Calculated properties

rhombohedral CoNi4Zn2Si8 in R-3m, spin-orbit: if heavy / isotropic Eliashberg theory in r²SCAN / superconducting critical temperature Tc (isotropic Migdal–Eliashberg, r2SCAN, with any spin–orbit coupling correction): 0.6 K
hexagonal Be3Fe2Si6O18 in P6/mcc / r²SCAN+U / calculated minimum vertical gap between the valence and conduction bands: 2.92 eV
rhombohedral K2Na2Sn2Sb2IBr(10-17) slab in R3m / r²SCAN+rVV10 (remark: may be polar) / E_surf: 0.4 J m-2
monoclinic Cs3KRe2N6 in Cm / DD-r²SCANH with spin-orbit coupling / calculated E_gap: 3.2 eV
cubic Ba2Si3O6(TeO3)2 in P2_13 / r2SCAN / net magnetization: 0.0 μ_B/atom
tetragonal Zn(NH2)Cl in I4mm / r2SCAN / calculated E_gap: 4.0 eV
HfVO3 in Cmcm / r²SCAN+U / maximum local moment m_max: 2.17 μB / saturation magnetisation μ_0M_s: 0.00 T / energy advantage of parallel spin alignment over the best alternative arrangement: -269 meV per magnetic atom
Li4Be3B3 in Im-3m / r2SCAN / net magnetization: 0.0 μ_B/atom
orthorhombic CaSn2O4 in Imma / r²SCAN+rVV10 / rigidity modulus: 21 GPa / modulus of elasticity in tension: 58 GPa
monoclinic Sr3SnI2 in C2/m / r²SCAN+rVV10 / calculated density: 4.37 g cm⁻³ / cohesive energy (E_coh): 3.37 eV per atom
tetragonal AgGaGe2P4 in I-42m / r2SCAN / net magnetization: 0.0 μ_B/atom
triclinic Cs3InSb2 in P-1 / r²SCAN+rVV10 / calculated density: 4.79 g cm⁻³ / E_hull (compound itself excluded from the hull): -6 meV atom⁻¹ / cohesive energy (E_coh): 2.37 eV per atom